Simulation summary

Q: What does r²SCAN give for PbZnSe₂ in No. 31?
A: The calculated direct gap Eg,dir is 1.921 eV.

Q: What does HSEsol give for BeZn₄SeTe₄ in No. 44 (+0.5% equibiaxial strain in (100))?
A: The calculated direct gap Eg,dir is 2.228 eV.